Calculated properties

## hydroxylated alpha-Al2O3 (0001) carrying 15.3 × 10¹⁴ bridging OH/cm², band of the symmetric C-H stretch of CH3 bonded to Si (3 modes per cell) at the reacting site after the step O-H* + SiMe3(NMe2) → O-SiMe3* + HNMe2, computational cell 1.4 nm² in area
PBEsol results
remark: not checked against measurements; the product may have lower forms; rough, from few k-points
infrared intensity (per cell, summed over both in-plane directions): 36 km/mol

## the gas-phase ion-pair formation e⁻ + NiCl2(NHMe2) → NiCl(NHMe2)⁺ + Cl⁻ + e⁻
PBE0-D3(BJ)//ωB97X-D3(BJ) results
remark: not checked against measurements
thermochemical threshold energy at 0 K: 7.39 eV